Q: What does DFT-r2SCAN give for GaCu6Ni (I4/mmm, #139)?
A: The imaginary part of the interband dielectric function at 0.5 eV is 49, the imaginary part of the interband dielectric function at 0.75 eV is 32, the imaginary part of the interband dielectric function at 1 eV is 32, the imaginary part of the interband dielectric function at 1.25 eV is 15, the imaginary part of the interband dielectric function at 1.5 eV is 14 and the imaginary part of the interband dielectric function at 2 eV is 13.

Q: What does DFT-r2SCAN give for AuCu3Hf2 (P4mm, #99)?
A: The imaginary part of the interband dielectric function at 3 eV is 13 and the imaginary part of the interband dielectric function at 5 eV is 12.

Task: estimate the DFT-r2SCAN result for Ca2C2H (C2/c, #15).
Answer: imaginary part of the interband dielectric function at 3 eV 1.4 and imaginary part of the interband dielectric function at 5 eV 3.7

Q: What does DFT-r2SCAN give for SnIn8La2 (P4/mmm, #123)?
A: The imaginary part of the interband dielectric function at 0.5 eV is 119, the imaginary part of the interband dielectric function at 0.75 eV is 73, the imaginary part of the interband dielectric function at 1 eV is 54, the imaginary part of the interband dielectric function at 1.25 eV is 48, the imaginary part of the interband dielectric function at 1.5 eV is 35 and the imaginary part of the interband dielectric function at 2 eV is 23.

Task: estimate the DFT-r2SCAN result for NbHf2Ca3N6 (C2/m, #12).
Answer: imaginary part of the interband dielectric function at 0.5 eV 3.2, imaginary part of the interband dielectric function at 0.75 eV 1.2, imaginary part of the interband dielectric function at 1 eV 0.66, imaginary part of the interband dielectric function at 1.25 eV 0.19, imaginary part of the interband dielectric function at 1.5 eV 0.06 and imaginary part of the interband dielectric function at 2 eV 0.20

Task: estimate the DFT-r2SCAN result for RuTaAs (Pnma, #62).
Answer: imaginary part of the interband dielectric function at 3 eV 22 and imaginary part of the interband dielectric function at 5 eV 9.9

Task: estimate the DFT-r2SCAN result for LaYAgIn (F-43m).
Answer: imaginary part of the interband dielectric function at 0.5 eV 28, imaginary part of the interband dielectric function at 0.75 eV 69, imaginary part of the interband dielectric function at 1 eV 29, imaginary part of the interband dielectric function at 1.25 eV 26, imaginary part of the interband dielectric function at 1.5 eV 23 and imaginary part of the interband dielectric function at 2 eV 16

Q: What does DFT-r2SCAN give for HfZrAg2Ge4 (P4mm)?
A: The imaginary part of the interband dielectric function at 0.5 eV is 34, the imaginary part of the interband dielectric function at 0.75 eV is 42, the imaginary part of the interband dielectric function at 1 eV is 40, the imaginary part of the interband dielectric function at 1.25 eV is 35, the imaginary part of the interband dielectric function at 1.5 eV is 30 and the imaginary part of the interband dielectric function at 2 eV is 28.

Q: What does DFT-r2SCAN give for V6YGe6 (Immm, #71)?
A: The imaginary part of the interband dielectric function at 3 eV is 15 and the imaginary part of the interband dielectric function at 5 eV is 16.

Task: estimate the DFT-r2SCAN result for Ca3Cu2In7 (R-3m).
Answer: imaginary part of the interband dielectric function at 0.5 eV 83, imaginary part of the interband dielectric function at 0.75 eV 50, imaginary part of the interband dielectric function at 1 eV 43, imaginary part of the interband dielectric function at 1.25 eV 31, imaginary part of the interband dielectric function at 1.5 eV 24 and imaginary part of the interband dielectric function at 2 eV 19

Task: estimate the DFT-r2SCAN result for GaNiHf (P-62m, #189).
Answer: imaginary part of the interband dielectric function at 0.5 eV 4.2, imaginary part of the interband dielectric function at 0.75 eV 18, imaginary part of the interband dielectric function at 1 eV 28, imaginary part of the interband dielectric function at 1.25 eV 24, imaginary part of the interband dielectric function at 1.5 eV 27 and imaginary part of the interband dielectric function at 2 eV 26

Q: What does DFT-r2SCAN give for Y3Pd7As4 (C2/m)?
A: The imaginary part of the interband dielectric function at 0.5 eV is 49, the imaginary part of the interband dielectric function at 0.75 eV is 32, the imaginary part of the interband dielectric function at 1 eV is 25, the imaginary part of the interband dielectric function at 1.25 eV is 22, the imaginary part of the interband dielectric function at 1.5 eV is 18 and the imaginary part of the interband dielectric function at 2 eV is 14.

Q: What does DFT-r2SCAN give for LaPtCuAl5 (Imm2)?
A: The imaginary part of the interband dielectric function at 3 eV is 16 and the imaginary part of the interband dielectric function at 5 eV is 7.8.

Q: What does DFT-r2SCAN give for Zn3LaCa2 (Cmmm, #65)?
A: The imaginary part of the interband dielectric function at 0.5 eV is 79, the imaginary part of the interband dielectric function at 0.75 eV is 46, the imaginary part of the interband dielectric function at 1 eV is 30, the imaginary part of the interband dielectric function at 1.25 eV is 21, the imaginary part of the interband dielectric function at 1.5 eV is 17 and the imaginary part of the interband dielectric function at 2 eV is 15.

Task: estimate the DFT-r2SCAN result for IrFe4Ti5 (P4/mmm, #123).
Answer: imaginary part of the interband dielectric function at 0.5 eV 60, imaginary part of the interband dielectric function at 0.75 eV 36, imaginary part of the interband dielectric function at 1 eV 29, imaginary part of the interband dielectric function at 1.25 eV 28, imaginary part of the interband dielectric function at 1.5 eV 27 and imaginary part of the interband dielectric function at 2 eV 22

Q: What does DFT-r2SCAN give for Sn4Ag3Sr2Ge (P-4m2, #115)?
A: The imaginary part of the interband dielectric function at 3 eV is 13 and the imaginary part of the interband dielectric function at 5 eV is 5.2.